DFT results

compound; symmetry; method; total (electronic + ionic) dielectric constant
CdGaAlSiAs4; I-4, #82; r2SCANh; 12.0
thoreaulite (SnTa2O6); -; r2SCAN; 59.5
Cd2Hf7O16; R-3, #148; r2SCAN; 25.2
ZnAl3As3S; Pmn21, #31; HSEsol; 10.1